Computed values

TlBiF4 in P21/m by r2SCAN+rVV10 -> magnetic moment per atom 0.0 μB per atom
Ba4Zn in I4/mmm by DFT (r2SCAN) -> mean atomic volume 53 Å³ per atom
Cs3BP2 in C2/c by hybrid DFT (HSE06) -> computed lowest direct bandgap 2.51 eV, computed electronic band gap Eg with SOC included 2.41 eV
NaCuMnTe2 in P3m1 by r2SCAN+rVV10 -> ΔHf -0.6 eV/atom
Nb5Ga2Sb(111) surface in I4/mcm by DFT (r2SCAN) -> work function φ 4.0 eV
ordered Zr0.75Ti0.25C in Cmmm by DFT (r2SCAN) -> ΔHf -0.9 eV/atom
ordered YTe0.25Se0.75 in P63/mmc by r2SCAN+rVV10 -> mean atomic volume 25 Å³ per atom
Rb2TiO3 in Cmcm, no spin by r2SCAN+rVV10 -> computed Eg 4.0 eV